VPtSi [F-43m]
functional: GGA-PBEsol
electronic density of states near the Fermi level (within about 0.2 eV): 0.803 states/eV per atom
average Fermi velocity: 1.571 10⁵ m/s
spin polarisation of the electronic states near the Fermi level: 95.41 %
largest local magnetic moment (spin contribution): 0.975 μB

AgAuCuBi [P3m1]
functional: LDA
electronic density of states near the Fermi level (within about 0.2 eV): 0.361 states/eV per atom

La2MnVO6 [P4/mmm]
functional: GGA-PBE
electronic density of states near the Fermi level (within about 0.2 eV): 0.423 states/eV per atom
spin polarisation of the electronic states near the Fermi level: 28.92 %
largest local magnetic moment (spin contribution): 2.867 μB

TaTi3Si4 [Pmmm], +1.2% biaxial strain parallel to (100)
functional: GGA-PBEsol
electronic density of states near the Fermi level (within about 0.2 eV): 0.562 states/eV per atom

MgCrPBr [Pmm2]
functional: revPBE
electronic density of states near the Fermi level (within about 0.2 eV): 0.404 states/eV per atom
average Fermi velocity: 2.773 10⁵ m/s
spin polarisation of the electronic states near the Fermi level: 100 %
largest local magnetic moment (spin contribution): 3.334 μB

CdHgSe2 [P4/mmm], initial space group Amm2
functional: LAK
electronic density of states near the Fermi level (within about 0.2 eV): 0.268 states/eV per atom
average Fermi velocity: 5.150 10⁵ m/s

NbSe2, 2D form, +1.2% in-plane biaxial strain
functional: GFN1-xTB (tight binding)
electronic density of states near the Fermi level (within about 0.2 eV): 1.594 states/eV per atom
E_strained − E_unstrained: 1.595 meV/atom
avg. in-plane σ_2D (tension > 0): 0.653 N/m

Nb6AlAs [Pm-3]
functional: GGA-PBEsol
electronic density of states near the Fermi level (within about 0.2 eV): 1.225 states/eV per atom